Computed values

With PBEsol, we obtain for Ni3Si (space group Pm-3m) (L1_2 phase, under uniaxial tensile stress along [100]) (remark: past the first instability in r2SCAN) a σ_true at 35% tensile strain of 42.6 GPa and a σ_true at 37.5% tensile strain of 41.8 GPa.

Calculations on a C atom (in C4H10AlO; bonded to 3 H and Al) of reacted AlMe2(OiPr) (split into C4H10AlO (on Hf and O) and CH3 (on Hf)) on bare monoclinic HfO2(001) (coverage 0.95 per nm²) with r²SCAN ΔSCF on r²SCAN+rVV10 geometries (remark: its lab check passed, but had no case like this; the surface is metastable, as it has a lower form; other products may be lower) yield a binding energy E_b of the carbon 1s level with respect to the vacuum level of the surface without adsorbates (calibrated to one measured line) of 288.99 eV.

With HISS, we obtain for an O self-interstitial (O_i) in monoclinic ZrO2 (space group P21/c) (μ_tot(q = -1) = 1 μB, μ_tot(q = -2) = 0 μB) (remark: one charge is never the lowest (negative U); such values missed their lab check) a reorganization energy in charge state -1, from the optimized geometry of charge state -2 of 1.72 eV, a Huang–Rhys S of the final charge state -1 after a vertical transition at the geometry of charge state -2 of 48, an energy of the effective phonon mode at charge -1, 1D configuration coordinate for the -1/-2 transition of 32 meV, a reorganization energy in charge state -2, from the optimized geometry of charge state -1 of 2.00 eV, a Huang–Rhys S of the final charge state -2 after a vertical transition at the geometry of charge state -1 of 53 and an energy of the effective phonon mode at charge -2, 1D configuration coordinate for the -1/-2 transition of 35 meV.

With HISS, we obtain for a Si₂Ge-back-bonded Ge dangling bond near the interface of SiO2 with strain-free Si0.25Ge0.75(001) (1.4 Å into the Si0.25Ge0.75 from interface 1, total charge 0, reaction: Ge• + HCl → Ge-Cl + H) (remark: one path at one site in one model; the released atom ends up bonded, not free; not checked against measurements) a forward activation energy of 1.11 eV, an E_TS − E_FS of 1.23 eV and a ΔE_rxn of -0.12 eV.

With DLPNO-CCSD(T)/CBS//B3LYP-D4 plus ωB97M-V/SMD solvation, we obtain for the HCl + Zn(OH)(SH)(H2O)2 reaction yielding H2S + ZnCl(OH)(H2O)2 in water (purely implicit solvation in pure water, undissociated molecules at 1 M) (remark: checked against only a few measurements) a ΔG at 25 °C of -55.3 kJ mol⁻¹.

Calculations on IrCl(CO)2 + CH4 → IrH(CH3)Cl(CO)2 (gas phase, oxidative addition) with r²SCAN-D4//ωB97X-D3(BJ) (remark: the same calculation in ωB97M-V missed its lab check on transition metals' reaction enthalpies) yield an enthalpy change of the reaction at 298 K of 0.7 kJ mol⁻¹.

With r2SCAN, we obtain for a Ga monovacancy complexed with a Be dopant on a Ga site (V_Ga–Be_Ga) in alpha-GaN (ground-state configuration in each charge state) (remark: not checked against measurements) a trace of the relaxation volume tensor for q = -2, E_F at the VBM of -4.2 Å3, a relaxation volume of the defect with charge -2, electron chemical potential at the CBM of -15.6 Å3, a dE_f/dε_∥ ((001) biaxial strain, tension positive, charge state -2, E_F = E_VBM) of 138 meV/%, a dE_f/dε for uniaxial stress ∥ [100] (ε > 0 in tension, q = -2, E_F = E_VBM, min. over orientations) of 27 meV/% and a max ∂E_form/∂ε for [100] uniaxial stress, tension positive, maximum taken over orientations, charge state q = -2, ε_F = VBM of 59 meV/%.

Calculations on a N dopant on an O site complexed with a N dopant on an O site (N_O–N_O) in rhombohedral LaAlO3 (space group R-3c) (q = +2, point group C1) with r2SCAN yield a N-N bond distance at the defect site of 1.282 Å and a net spin magnetic moment of 2 μB.

With r2SCAN, we obtain for an O atom (bonded to 4 In; 3.38 Å from the defect) at interstitial H (charge +1; as a hydroxyl; nearest metals In at 2.7 Å, In at 2.7 Å, In at 2.7 Å, In at 3.2 Å and In at 3.8 Å) in amorphous In2O3 (remark: not checked against measurements; a learned potential made the glass; the structure isn't a minimum in HSE06; without the cell's charged background, about 0.2 eV higher per unit of positive charge; with the core hole its sign may differ) an initial-state O 1s core-level binding energy shift relative to the O average in the defect-free film of 0.45 eV and an initial-state oxygen 1s core-electron binding energy minus that of the same atom without the defect of 0.24 eV.

With r²SCAN + Landauer transport, we obtain for Mn substituting for Si at the (101) twin boundary in C54 TiSi2 (1.24 solute atoms per square nanometre, a-axis shortest, c-axis longest) (remark: this method missed its lab check on pure metals' clean boundaries; what a magnetic solute adds depends strongly on the functional; may not be converged) a change in specific resistance relative to the clean grain boundary of 0.234 fΩ m², a Sharvin-corrected specific resistance of 1.22 fΩ m², a mean reflection coefficient for electrons of 43.9 % and a ballistic Landauer conductance per unit area of 0.3609 ×10¹⁵ S/m².

Calculations on an As atom (bonded to 3 H, and to Ta of the surface) of intact adsorbed AsH3 on clean, distorted cubic TaN(100) surface (areal coverage of 0.65 per square nanometer) with RPBE ΔSCF on r²SCAN+rVV10 geometries (remark: its lab check passed, but had no case like this; the thin slab distorts; the surface is metastable, as it has a lower form; the slab is probably too thin, so it may be 0.4 eV off; its calibration, in a metal, may not carry over; at best metastable, as a reacted form is lower) yield an As 3d5/2 core-level binding energy (CLBE, Fermi-level reference, aligned to one measured peak) of 43.59 eV.

Calculations on Ru_2 cluster on TiN(111) with NH at 100% of the next-layer N sites (lowest-energy isomer identified, without surface reaction) with r²SCAN+rVV10 (remark: this method missed its lab check; the intact adatom is only metastable; rests on an intact structure that is metastable against reacting with the surface; an idealized termination) yield a per-atom dissociation energy of the supported cluster into isolated adatoms of -0.13 eV and an energy to remove one atom from the cluster as an isolated adatom of -0.25 eV.

With RPBE on r²SCAN geometries, we obtain for Os diffusing by the vacancy mechanism in MoC (space group P-6m2) (on the Mo sublattice, in a pair with one Mo vacancy) (remark: not checked against measurements; activation energies built on it missed their lab check) an activation energy for migration in the [001] direction of 3.30 eV, an E_m (3D), upper bound of 4.02 eV and a highest transition-state energy among the impurity hops, referenced to the ground-state impurity–vacancy complex of 2.57 eV.

With transition-state theory on HSE06-D3(BJ)//r²SCAN+rVV10, we obtain for the reaction O-H* + Pt(MeCp)Me3 → O-Pt(MeCp)Me2* + CH4 (first ligand exchange) on hydroxylated α-Al2O3(0001), with 15.3 bridging OH per nm² (lateral cell size 1.37 nm²) (remark: r2SCAN+rVV10 missed its lab check on barriers) a log10 surface reaction rate constant (s⁻¹, from the adsorbed state, 100 °C) of -16.7, a log10 surface reaction rate constant (s⁻¹, from the adsorbed state, 200 °C) of -10.6, a log10 surface reaction rate constant (s⁻¹, from the adsorbed state, 300 °C) of -6.7 and a log10 surface reaction rate constant (s⁻¹, from the adsorbed state, 400 °C) of -3.9.

With rev-vdW-DF2, we obtain for a PtSe2/CuBiP2Se6 heterostructure (monolayer on polar monolayer) (√3×√3/1×1 supercell, twist angle 30°, polar layer strained to match, its polarization pointing toward PtSe2, which is on its Cu side) (remark: not checked against measurements) a vacuum-to-vacuum electrostatic potential step (top minus bottom) of 0.100 V.

With LDA, we obtain for perovskite-phase SrZrO3 with 2 erbium substituted for zirconium and 1 oxygen vacancy for every 8 formula units (configuration: lowest-energy found, stress: none, space group: Pm, axes: pseudocubic (a ≤ b ≤ c)) (remark: not checked against measurements; the cell is polar, so this may be a frozen ferroelectric's response; includes local shifts around the defects) a polarization P from ionic displacements and formal charges of 3.3 μC/cm2.